solid Mn(C14H23)2 (C14H23 has SMILES CC(C)c1cc(C(C)C)c(C(C)C)[cH-]1), molecular crystal, SG P-1, 1 f.u./primitive cell / PBE0-D4//rev-vdW-DF2 (remark: the same calculation in rev-vdW-DF2 missed its lab check on differences between like compounds) / sublimation enthalpy at 298 K: 114.2 kJ/mol
sublimation Al2(NHtBu)2(NMe2)4(s) → Al2(NHtBu)2(NMe2)4(g), molecular solid, space group: P21/c, formula units per primitive cell: 2 / PBE0-D4//rev-vdW-DF2 (remark: the same calculation in rev-vdW-DF2 missed its lab check on differences between like compounds) / sublimation enthalpy at 298 K: 104.5 kJ/mol
solid MgNb2(C2H6O)2(OEt)12 (C2H6O has SMILES CCO), ordered model of a disordered molecular crystal, space group P-1, Z = 1 (primitive cell) / r2SCAN+rVV10//rev-vdW-DF2 (remark: the same calculation in rev-vdW-DF2 missed its lab check on differences between like compounds) / sublimation enthalpy at 298 K: 182.9 kJ/mol
sublimation 1/2 Al2(C8H15N2)2(Et)4(s) → AlC12H25N2(g) (C8H15N2 has SMILES CCC(C)N=C1CCC[N-]1), molecular solid, space group: P21/c, formula units per primitive cell: 2 / PBE0-D4//rev-vdW-DF2 (remark: the same calculation in rev-vdW-DF2 missed its lab check on differences between like compounds) / sublimation enthalpy at 298 K: 120.2 kJ/mol